[vdW-DF-cx] HfTiSi2 (space group Pmc21): electronic DOS in a window of about ±0.2 eV centered on the Fermi energy = 0.266 states/eV per atom